When a regular Si-Si bond near the interface of SiO2 on Si(001) (0.2 Å into the amorphous SiO2 from interface 2, total charge 0, reaction: Si-Si + H2O → Si-OH + H-Si) is calculated with HISS + transition-state theory with a kT/h prefactor (remark: one path at one site in one model; the bonds that change differ from those named; an end point may not be fully relaxed; not checked against measurements), the log10(k_forward [s⁻¹]), ZPE included, at 125 °C is -17.1, the log10(k_forward [s⁻¹]), ZPE included, at 400 °C is -4.6, the log10 of the backward rate constant in s⁻¹, including ZPE correction, at 125 °C is -12.7 and the log10 of the backward rate constant in s⁻¹, including ZPE correction, at 400 °C is -2.0.
We ran r2SCAN+rVV10 + transition-state theory with a kT/h prefactor on a silicon dangling bond with three oxygen back bonds near the interface between SiO2 and the polar surfaces of 4H-SiC (4.6 Å into the amorphous SiO2 from interface 1, the Si face, (0001), of 4H-SiC against SiO2, total charge 0, reaction: Si• + H2O → Si-OH + H) (remark: one path at one site in one model; a higher saddle may be missing; more than one step, with one saddle converged; not checked against measurements) and found that its log10(k_forward [s⁻¹]), ZPE included, at 125 °C is 5.7, its log10(k_forward [s⁻¹]), ZPE included, at 400 °C is 8.8, its log10 of the backward rate constant in s⁻¹, including ZPE correction, at 125 °C is -4.1 and its log10 of the backward rate constant in s⁻¹, including ZPE correction, at 400 °C is 3.1.